DFT results

Zr3Pb2C2 (R-3m)
functional: DFT-PBEsol
magnetic moment: 0.00 μB per atom

Pt2MnAl (I4/mmm)
functional: DFT (r2SCAN)
magnetic moment: 1.09 μB per atom

Ba7Ge2S6 (Imm2)
functional: r2SCANh
magnetic moment: 0.00 μB per atom

Sn3GeS8 (R-3m)
functional: r2SCAN+rVV10
magnetic moment: 0.00 μB per atom

Ta4TeSe7S (P3m1)
functional: r2SCAN+D4
magnetic moment: 0.00 μB per atom

Fe3Al2B2 (Cmmm)
functional: DFT (r2SCAN)
remark: the magnetic order is undecided
magnetic moment: 0.00 μB per atom

Ga(OH)2Cl (P21/c)
functional: DFT (r2SCAN)
magnetic moment: 0.00 μB per atom

SrLuGaSiO6 (P21/c)
functional: DFT (r2SCAN)
magnetic moment: 0.00 μB per atom

Ni2Cu49Ge6 (C2/m)
functional: DFT (r2SCAN)
magnetic moment: 0.00 μB per atom

CsMgCl3 (P63/mmc)
functional: r2SCAN+rVV10
magnetic moment: 0.00 μB per atom

TlBa6Lu2Ta3O18 (I4/m)
functional: DFT (r2SCAN)
magnetic moment: 0.00 μB per atom

KZn7Pd7NbF48 (P1)
functional: DFT-PBEsol
magnetic moment: 0.00 μB per atom

MgScGaO4 (P2/m)
functional: hybrid DFT (HSE06)
magnetic moment: 0.00 μB per atom

Ba3Pt2TiO9 (P63/mmc)
functional: DFT (r2SCAN)
magnetic moment: 0.00 μB per atom

CaZrN2 (I41/amd)
functional: DFT (r2SCAN)
magnetic moment: 0.00 μB per atom

LiTlMg2Zn4S8 (P-42m)
functional: r2SCAN+rVV10
magnetic moment: 0.00 μB per atom

WMo2GaSi5 (C2)
functional: DFT (r2SCAN)
magnetic moment: 0.00 μB per atom

MgWO4·H2O (P21/c)
functional: DFT (r2SCAN)
magnetic moment: 0.00 μB per atom

MgNiO2 (I4/mmm)
functional: hybrid DFT (HSE06)
magnetic moment: 0.00 μB per atom

CuInI2 (I-42d)
functional: HSE06+D3
magnetic moment: 0.00 μB per atom

Rb2MgO2 (Ibam)
functional: hybrid DFT (HSE06)
magnetic moment: 0.00 μB per atom

CsAuGa2S4 (P2/m)
functional: r2SCAN+rVV10
magnetic moment: 0.00 μB per atom

TmTaO4 (P2/c)
functional: hybrid DFT (HSE06)
remark: 4f moments left out
magnetic moment: 0.00 μB per atom

ordered Ba4AgAsSe1.5S0.5 (P-4m2)
functional: DFT (r2SCAN)
magnetic moment: 0.00 μB per atom

ThHf2N3 (P-3m1)
functional: DFT (r2SCAN)
magnetic moment: 0.00 μB per atom

Ca4Ni3V(P2O7)4 (P1)
functional: r2SCAN+U
remark: the magnetic order is undecided
magnetic moment: 0.02 μB per atom

Sr2Nb2O7 (Fd-3m)
functional: DFT-PBEsol
magnetic moment: 0.00 μB per atom

Bi2SbTe3 (P-3m1)
functional: r2SCAN+D4
magnetic moment: 0.00 μB per atom

Mg7Si2As2 (Fd-3m)
functional: r2SCAN+rVV10
magnetic moment: 0.00 μB per atom

KMg6AlGe3O13(OH)F (P1)
functional: DFT (r2SCAN)
magnetic moment: 0.00 μB per atom

Ga19SbAs20 (I-4)
functional: r2SCANh
magnetic moment: 0.00 μB per atom

La2RuSi3 (P6/mmm)
functional: DFT (r2SCAN)
magnetic moment: 0.00 μB per atom